According to r2SCAN+U, AcFeHfO$_{5}$ (actinium iron hafnium oxide) (space group #15) has an energy above hull of 55 meV/atom, a density of 7.69 g/cm³ and a formation energy with spin-orbit coupling of -3.185 eV/atom.